With DFT-LDA, we obtain for cubic IrIn2 [Fm-3m] a compression modulus of 133 GPa. With BEEF-vdW, we obtain for cubic Sc2HgIn [Fm-3m] an E_f of -0.32 eV atom⁻¹. Calculations on monoclinic AlIn2Te2S2 [Cm] with HISS yield a calculated band-gap energy of 0.00 eV. With r²SCAN+rVV10, we obtain for CsHSe [Pm] a lowest zone-centre optic mode frequency (negative when imaginary) of 43.73 1/cm. Calculations on hexagonal NbSnS2Se2 [P-6m2] (at 0.5 GPa) with rVV10 yield a cell volume per atom of 22.5 Å³/atom. With SevenNet-l3i5 (machine-learned potential), we obtain for triclinic Cu2ZnGeTe2Se2 [P1] a Voigt–Reuss–Hill shear modulus of 19.24 GPa, a Young's modulus (Voigt–Reuss–Hill average) of 51.69 GPa, a highest phonon frequency at q = 0 for the cell used in the calculation of 228.0 1/cm, a mixing energy relative to Cu2ZnGeTe4 and Cu2ZnGeSe4 in the I-4 structure of 7.742 meV atom⁻¹, a Poisson's ratio (Voigt–Reuss–Hill average) of 0.344 and an aggregate compressional wave velocity V_P of 3.794 km/s. With HSE06 hybrid DFT, we obtain for Ta3NbVN5 [P3m1] a density of states within about 0.2 eV of the Fermi energy of 0.030 states/eV per atom. With SOGGA, we obtain for cubic NiIn4 [Pm-3m] a lowest zone-centre optic mode frequency (negative when imaginary) of 40.69 1/cm.